Computed values

r2SCAN+U predicts that monoclinic Rb4UBr7 [C2/m] has a theoretical minimum vertical gap between the valence and conduction bands of 2.04 eV and a theoretical E_gap with SO coupling of 1.80 eV.

DFT (r2SCAN) gives CaMgIn4S8 [R3m] an In 5s electron count per atom (filled states) of 0.9, a normalized first moment of the occupied In 5s projected density of states about the VBM of -5.63 eV, an In 5p electron count per atom (filled states) of 1.5, a S 3p electron count per atom (filled states) of 4.9 and a normalized first moment of the occupied S 3p projected density of states about the VBM of -1.69 eV.

DFT (r2SCAN) gives Nb5SnGe2 [I4/mcm] a bare intraband plasma frequency ħω_p of 3.65 eV, a smallest principal value of unscreened ħω_p of 3.40 eV, a lowest bulk plasmon energy of 19.44 eV, a solar absorptance at zero transmittance of 44 %, a visible light transmittance of a 10 nm film of 26 % and a spectral width of the hyperbolic regime of 0.00 eV.

DFT (r2SCAN) predicts that the 121Sb Mössbauer spectrum of monoclinic PtGeSb [P21/c] has a Sb Mössbauer shift δ (w.r.t. InSb) of -0.18 mm/s, a quadrupole coupling eQV_zz at the Sb site of -3.73 mm/s, a principal EFG component V_zz at the Sb site of 8.51 ×10²¹ V/m² and an asymmetry parameter of the electric field gradient at Sb of 0.78.

hybrid DFT (HSE06) gives monoclinic NiP2Se6 [C2] a theoretical minimum vertical gap between the valence and conduction bands of 0.91 eV and a theoretical E_gap with SO coupling of 0.61 eV.

r2SCAN with spin–orbit coupling predicts that monoclinic ordered AlSI0.5Br0.5 [Cm] has a valence-band spin splitting of 3 meV, a valence-band spin-splitting coefficient α of 0.11 eV Å and a spin splitting Δ_CB of 1 meV.

DFT (r2SCAN) gives tetragonal KAgC2 [P4/mmm] a shortest C–C bond length of 1.24 Å, a d_NN(Ag–C) of 2.03 Å and a d_NN(K–C) of 3.07 Å.

r2SCAN+U gives monoclinic Ba5Co4MnO14 [P21] a hole effective mass along b of 6.0 m_0 and a hole effective mass along the a axis of 15 m_0.

DFT (r2SCAN) gives trigonal Ti10Sn6Si [P-31m] a Ti-3d N(E_F) per eV per Ti atom of 1.04, a Sn-5s N(E_F) per eV per Sn atom of 0.003, a Sn-5p N(E_F) per eV per Sn atom of 0.071 and a Si-3p N(E_F) per eV per Si atom of 0.095.

r2SCAN+rVV10 predicts that monoclinic iridium ditelluride [C2] has a formation enthalpy of -0.31 eV per atom.

DFT (r2SCAN) gives β-calcium metaphosphate an energy offset between the first and second valence bands of 0.00 eV.

DFT (r2SCAN) predicts that monoclinic CaMgCd4 [C2/m] has an absorption cross section per particle volume (C_abs/V) for a small sphere immersed in water, 400 to 700 nm of 16 μm²/μm³ and an absorption cross section per particle volume (C_abs/V) for a small sphere immersed in water, 700 to 1350 nm of 3.4 μm²/μm³.

DFT (r2SCAN) gives hexagonal TiFeSi [P-62m] a K_0 of 159 GPa.

r2SCAN+U gives monoclinic Sr2CePuO6 [P21/c] a theoretical minimum vertical gap between the valence and conduction bands of 1.64 eV and a theoretical E_gap with SO coupling of 1.41 eV.

DFT (r2SCAN) predicts that orthorhombic Ag3Sn [Pmm2] has an Im ε_inter at ħω = 0.5 eV of 54, an Im ε_inter at ħω = 0.75 eV of 56, an Im ε_inter at ħω = 1 eV of 43, an Im ε_inter at ħω = 1.25 eV of 22, an Im ε_inter at ħω = 1.5 eV of 16 and an Im ε_inter at ħω = 2 eV of 17.

DFT (r2SCAN) gives Hf2Ti3C4 [C2/m] a density of states at the Fermi level of 0.25 per eV per atom.

DFT (r2SCAN) gives hexagonal CaNi4Zn [P-6m2] a formation enthalpy of -0.17 eV per atom.

r2SCAN+rVV10 predicts that orthorhombic EuIn2Se2S2 [Cccm] has a formation energy relative to the convex hull of 10 meV/atom, an atomization energy per atom of 3.96 eV per atom and a mass per unit volume of 5.40 g/cm^3.

DFT (r2SCAN) gives Na4Y3TiS8 [R-3m] a d_NN(Ti–S) of 2.59 Å, a d_NN(Y–S) of 2.72 Å and a d_NN(Na–S) of 2.86 Å.

DFT (r2SCAN) gives orthorhombic YRhGa [Pnma] a density of states at the Fermi level of 0.66 per eV per atom.

r2SCAN+rVV10 predicts that rhombohedral RbTl2ScBr6 [R-3] has a Br 4p electron count per atom (filled states) of 5.5 and a normalized first moment of the occupied Br 4p projected density of states about the VBM of -1.41 eV.

DFT (r2SCAN) predicts that tetragonal Mo2MnSnN [P4/mmm] has a principal EFG component V_zz at the Mo site of -11.5 ×10²¹ V/m², an asymmetry parameter of the electric field gradient at Mo of 1, a magnitude of C_Q(Mo) of 6.14 MHz, a max. NQR freq. (Mo) of 1.63 MHz, a principal EFG component V_zz at the Mn site of -6.42 ×10²¹ V/m² and an asymmetry parameter of the electric field gradient at Mn of 0.00.

hybrid DFT (HSE06) gives rhombohedral Na3Pu3TeS8 [R-3m] a theoretical minimum vertical gap between the valence and conduction bands of 2.23 eV.

DFT (r2SCAN) predicts that trigonal KTlF4 [P31] has a V/N of 16.0 Å3/atom.